{"formula": "tetragonal Mo4Nb5", "sg": "I4/mmm", "case": "(101) facet, d_slab = 12.1 Å", "xc": "DFT (r2SCAN)", "mean distance to the nearest neighbour [Å]": 2.655, "distance between the film's outermost nuclei [Å]": 10.83, "shortest distance between two atoms [Å]": 2.487}
{"formula": "monoclinic NiPS", "sg": "P21/c", "case": "(010) facet, d_slab = 10.9 Å", "xc": "DFT (r2SCAN)", "mean distance to the nearest neighbour [Å]": 2.182, "distance between the film's outermost nuclei [Å]": 9.676, "shortest distance between two atoms [Å]": 2.125}
{"formula": "tetragonal Ga5Mn2", "sg": "P4/mbm", "case": "(100) facet, d_slab = 4.3 Å", "xc": "DFT (r2SCAN)", "mean distance to the nearest neighbour [Å]": 2.543, "distance between the film's outermost nuclei [Å]": 4.264, "shortest distance between two atoms [Å]": 2.527}
{"formula": "orthorhombic InCa2", "sg": "Pnma", "case": "(010) facet, d_slab = 5.3 Å", "xc": "DFT (PBEsol)", "mean distance to the nearest neighbour [Å]": 3.231, "distance between the film's outermost nuclei [Å]": 3.582, "shortest distance between two atoms [Å]": 3.196}